Calculated properties

1. C17H18O3 (space group P-1): r2SCAN+rVV10 elastic constant (C45) 0.2 GPa, elastic constant (C46) 1.5 GPa, elastic constant (C56) 0.4 GPa